orthorhombic ordered Hf0.25Zr0.25Ti0.5O2 (space group #44), Al atom occupying a Ti lattice site (AlTi) (site 2 of 2), with 25% aluminum; r2SCAN (remark: doubtful: the moment doesn't fit the electron count, so bands are partly filled on this k-mesh); M_tot per cell: 0.777 μ_B; largest on-site spin moment: 0.122 μ_B
zircon-type ThGeO4, Ta atom occupying a Th lattice site (TaTh), 1/6 substitution; r2SCAN; M_tot per cell: 1 μ_B
trigonal GeSi5 (space group #156), neutral H at an interstitial site (H_i), cell size N_atoms = 24; PBE (remark: doubtful: the moment doesn't fit the electron count, so bands are partly filled on this k-mesh); M_tot per cell: 0.667 μ_B; largest on-site spin moment: 0.049 μ_B
trigonal SrBi2O6 (space group #162), N atom occupying an O lattice site (NO), 1/18 substitution; r2SCAN; M_tot per cell: 1 μ_B; largest on-site spin moment: 0.676 μ_B
zinc-blende AlAs (space group F-43m), Hg substituting for Al, 1 in 27; BLYP (remark: doubtful); M_tot per cell: 0.000 μ_B; largest on-site spin moment: 0.000 μ_B
tetragonal IrCoCuAl3 (space group #99), neutral antisite Co on the Al sublattice (CoAl) (next to 6 Al, 4 Co and 4 Ir), cell size N_atoms = 24; LAK (remark: doubtful); M_tot per cell: 6.153 μ_B
BiSbSTe2, neutral antisite Sb on the Te sublattice (SbTe) (next to 2 Bi and 1 Sb) in a sheet, cell size N_atoms = 20; PBEsol (remark: doubtful: the moment doesn't fit the electron count, so bands are partly filled on this k-mesh); M_tot per cell: 0.664 μ_B; largest on-site spin moment: 0.048 μ_B
InGa5N6 (space group P1), neutral Ga vacancy (site 4 of 5), 24-atom cell; LDA (remark: doubtful: the moment doesn't fit the electron count, so bands are partly filled on this k-mesh); M_tot per cell: 2.887 μ_B; largest on-site spin moment: 0.736 μ_B
cubic La2O3, Ba atom occupying a La lattice site (BaLa) (site 2 of 2), 1/16 substitution; r2SCAN+D3(BJ) (remark: doubtful: the moment doesn't fit the electron count, so bands are partly filled on this k-mesh); M_tot per cell: 0.612 μ_B; largest on-site spin moment: 0.047 μ_B
orthorhombic LaCrO3 (space group #62), N atom occupying an O lattice site (NO) (site 2 of 2), with 8.33% nitrogen; PBEsol+U (remark: not the ground state); M_tot per cell: 11 μ_B; largest on-site spin moment: 2.805 μ_B
cubic CeAl2 (space group #227), neutral antisite Al on the Ce sublattice (AlCe), cell size N_atoms = 24; PBEsol; M_tot per cell: 3.413 μ_B; largest on-site spin moment: 0.429 μ_B
Li6CoCl8 (space group I4/mmm), Zn substituting for Li, 1 in 12; PBE; M_tot per cell: 5 μ_B; largest on-site spin moment: 2.205 μ_B
monoclinic Y2Sc4In2CN7 (space group #8), near configuration; r2SCAN (remark: doubtful: the moment doesn't fit the electron count, so bands are partly filled on this k-mesh); M_tot per cell: 1.259 μ_B; largest on-site spin moment: 0.439 μ_B
In4AlGaP4As2 (space group P2), Sn substituting for As, 1 in 4; PBEsol (remark: doubtful); M_tot per cell: 0.281 μ_B; largest on-site spin moment: 0.066 μ_B
orthorhombic ordered AlP0.75Sb0.25 (space group #38), neutral P monovacancy (VP) (site 1 of 2), cell size N_atoms = 32; revPBE+D3(BJ) (remark: doubtful); M_tot per cell: 0.362 μ_B; largest on-site spin moment: 0.065 μ_B
MgO (space group Fm-3m), Cu substituting for Mg, 1 in 16; PBEsol; M_tot per cell: 0.999 μ_B; largest on-site spin moment: 0.602 μ_B
orthorhombic Co2C, N atom occupying a C lattice site (NC), 12.5% N doping, +3.6% biaxial strain in the (001) plane; PBE; M_tot per cell: 1.672 μ_B; largest on-site spin moment: 0.147 μ_B
rhombohedral ordered AlP0.5As0.5 (space group #160), Cd atom occupying an Al lattice site (CdAl) (next to 4 As), 1/16 substitution; r2SCAN (remark: doubtful: the moment doesn't fit the electron count, so bands are partly filled on this k-mesh); M_tot per cell: 0.569 μ_B; largest on-site spin moment: 0.085 μ_B
rhombohedral ordered Zn0.5Cd0.5Se (space group #160), neutral Zn monovacancy (VZn), cell size N_atoms = 28; PBEsol (remark: doubtful); M_tot per cell: 0.255 μ_B; largest on-site spin moment: 0.025 μ_B
rhombohedral ordered Sc0.75Al0.25N (space group #166), neutral Sc monovacancy (VSc) (site 1 of 2), cell size N_atoms = 32; PBE (remark: doubtful: the moment doesn't fit the electron count, so bands are partly filled on this k-mesh); M_tot per cell: 1.472 μ_B; largest on-site spin moment: 0.228 μ_B
orthorhombic SrH2, K atom occupying a Sr lattice site (KSr), 1/8 substitution; PBEsol (remark: doubtful); M_tot per cell: 0.256 μ_B; largest on-site spin moment: 0.012 μ_B
GeSi9 (space group R3m), Mg substituting for Si (site 4 of 9), 1 in 36; r2SCAN (remark: doubtful); M_tot per cell: 0.148 μ_B; largest on-site spin moment: 0.020 μ_B
tetragonal Mn2Co3Ni3 (space group #115), Cu atom occupying a Ni lattice site (CuNi) (next to 4 Co, 4 Mn and 4 Ni), with 8.33% copper; PBE (remark: doubtful); M_tot per cell: 41.84 μ_B
AlN, neutral H at an interstitial site (H_i), cell size N_atoms = 36; PBE; M_tot per cell: 1 μ_B; largest on-site spin moment: 0.431 μ_B
trigonal Cd2HgS2Te (space group #156), P atom occupying a S lattice site (PS) (next to 3 Cd and 1 Hg), 1/8 substitution; r2SCAN (remark: doubtful: the moment doesn't fit the electron count, so bands are partly filled on this k-mesh); M_tot per cell: 0.554 μ_B; largest on-site spin moment: 0.082 μ_B
SiGe3O8 (space group C2), B substituting for Si, 1 in 4; r2SCAN; M_tot per cell: 1 μ_B; largest on-site spin moment: 0.236 μ_B
GeSi11 (space group Cm), neutral Si vacancy (site 1 of 11), 36-atom cell; HSE06 (remark: doubtful); M_tot per cell: 2 μ_B; largest on-site spin moment: 0.203 μ_B
trigonal TiSn2Se6 (space group #164), Bi atom occupying a Sn lattice site (BiSn), 1/8 substitution; LDA (remark: doubtful); M_tot per cell: 0.000 μ_B; largest on-site spin moment: 0.000 μ_B
hexagonal RhCo (space group #187), neutral N at an interstitial site (N_i), cell size N_atoms = 36; PBE (remark: doubtful); M_tot per cell: 43.1 μ_B
CaZrNb2O8 (space group C2), neutral Nb vacancy (site 1 of 2), 24-atom cell; vdW-DF; M_tot per cell: 5 μ_B; largest on-site spin moment: 0.998 μ_B
rhombohedral VF3 (space group #167), Hf atom occupying a vanadium lattice site (Hf_V), with 12.5% hafnium; PBE; M_tot per cell: 15 μ_B; largest on-site spin moment: 2.018 μ_B
SnSi3O8 (space group Cmmm), B substituting for Si (site 1 of 2), 1 in 6; LDA (remark: doubtful: the moment doesn't fit the electron count, so bands are partly filled on this k-mesh); M_tot per cell: 0.678 μ_B; largest on-site spin moment: 0.172 μ_B